DFT results

According to r2SCAN, Pb5O6 in R3c has a calculated energy band gap of 2.0 eV.